Simulation summary

## aqueous oxidation of the Ge-Si bond of GeH-Si at a corner of a ten-atom cage cut from silicon and capped with H, as on a (111) face, with Si elsewhere (a cluster model of SiGe) by HO2⁻, 3 additional explicit water molecules, 1 M etchant, stepwise oxidation
ωB97M-V/SMD//B3LYP-D4 results
remark: this method missed its lab check
G<sub>rel</sub> of the reactant complex (RC) at 25 °C, with the infinitely separated reactants set to zero: 24.6 kJ mol⁻¹
relative Gibbs energy of TS1 (Si-O formation, 25 °C, separated reactants taken as zero): 43.0 kJ mol⁻¹
Gibbs free energy of the intermediate (bond intact) relative to the separated reactants at 25 °C: 4.6 kJ mol⁻¹
Gibbs energy of the second transition state relative to the separated reactants (Ge-O forms, Ge-Si breaks and O-O breaks, 25 °C): 43.4 kJ/mol
ΔG<sub>PC</sub> relative to isolated reactants (T = 25 °C): -385.2 kJ mol⁻¹

## bare NiAl(110), C atom (in C3NiO3; bonded to O and Ni, and to Ni of the surface; one of 2 alike) of reacted Ni(CO)4 (split into C3NiO3 (on Al and Ni) and CO (on Ni)), coverage 1.08 per nm²
RPBE ΔSCF on r²SCAN+rVV10 geometries results
remark: not checked against measurements; other products may be lower
C 1s CLS with the bare substrate's work function added, vs. gaseous Ni(CO)<sub>4</sub> (C site bonded to O and Ni): -3.33 eV

## gaseous AlMe2(NiPr2), name: (diisopropylamido)dimethylaluminium
r²SCAN-D4//ωB97X-D3(BJ) results
remark: not checked against measurements; the ion is at best metastable
adiabatic electron affinity: -0.05 eV
anion vertical electron detachment energy (VEDE): 0.59 eV

## gas-phase reaction BiCl2(OH) → BiCl2 + OH
CCSD(T)//PBE0-D3(BJ) results
remark: not checked against measurements
enthalpy of bond dissociation at 298 K: 303.4 kJ mol⁻¹

## diamond cubic Si (Fd-3m), B on Si's site next to Zn on Si's site, net spin 0 μB at charge -1 and 1 μB at charge -2
r²SCAN results
remark: the pair isn't bound at some charges
configuration coordinate displacement ΔQ for the -1/-2 transition: 3.28 amu^½ Å
max. atomic displacement, -1/-2: 0.37 Å

## half-Heusler RuHfSb, r2SCAN-relaxed structure
GGA-PBEsol results
average Fermi velocity: 3.50 ×10⁵ m/s

## dissociative electron ionisation of an isolated GeHCl<sub>2</sub> molecule into GeCl<sub>2</sub>⁺, atomic hydrogen and 2 outgoing electrons
r²SCAN-D4//ωB97X-D3(BJ) results
remark: not checked against measurements
reaction threshold energy from thermochemistry at 0 K: 11.40 eV

## inward hopping of H at the Si termination of CoSi<sub>2</sub>(111), θ_H = 10.1 nm⁻² (5 atoms/cell), least-bound adatom, IS: lowest on-surface minimum, FS: lowest subsurface minimum at depth ≤ 2.58 Å, rest of the adlayer still adsorbed
BEEF-vdW on rescaled rev-vdW-DF2 geometries results
remark: not checked against measurements; the thin clean slab is slightly more stable with its upper planes slid; the saddle leads to a state with another adatom moved
overall activation energy (no ZPE): 1.90 eV

## cubic metallic silver (Ag) (Fm-3m, #225), substitutional Se on the Ag site at the (111) intrinsic stacking fault
r²SCAN (VASP) results
Bader charge of Se at the site nearest the fault plane: -0.5 e
closest selenium–silver contact at the position nearest the plane of the fault: 2.940 Å
off-center displacement of Se at the site closest to the fault plane: 0.01 Å
QTAIM charge of Se at a site remote from the fault: -0.5 e
smallest selenium–silver separation well away from the fault: 2.938 Å
distance of the Se atom from its ideal site in the bulk-like region far from the fault: 0.00 Å

## Si(110) surface with all other surface sites capped by H, reaction Si2H6(g) → SiH3* + SiH3* (dissociative adsorption; SiH3 goes to the Ge atom and SiH3 to the Si atom) at two bonded surface atoms (bare Si and bare Ge), surface cell area 1.25 nm²
HSE06-D3(BJ)//r²SCAN+rVV10 with a CCSD(T) cluster correction results
remark: r2SCAN+rVV10 missed its lab check on barriers
activation energy from the adsorbed state: 0.69 eV
saddle-point energy relative to the separated reactants: 0.22 eV
reverse reaction barrier: 2.64 eV
ΔE‡_overall, largest rise from any state to a subsequent one: 0.69 eV

## H + Al(CH<sub>3</sub>)<sub>2</sub>Cl → H<sub>2</sub> + Al(CH<sub>2</sub>)(CH<sub>3</sub>)Cl (abstraction, gas phase)
PW6B95-D3(BJ)//ωB97X-D3(BJ) results
remark: the same calculation in ωB97M-V missed its lab check on activation energies
enthalpic barrier at 298 K from infinitely separated reactants along the doublet reaction path: 22.9 kJ mol⁻¹

## hexagonal zinc monoxide (ZnO) (P6<sub>3</sub>mc, #186), intrinsic I<sub>1</sub> fault on the (0001) plane, 3% out-of-plane compression, with work against the resulting constant stress counted in the energy, periodic array with 48 Å spacing
HSE06 on r²SCAN geometries results
remark: not checked against measurements
calculated BGN: 0.038 eV
valence-band offset relative to the perfect crystal (positive when the edge is higher): 0.021 eV
CBM shift relative to the perfect crystal: -0.017 eV
calculated band gap of the perfect crystal: 2.648 eV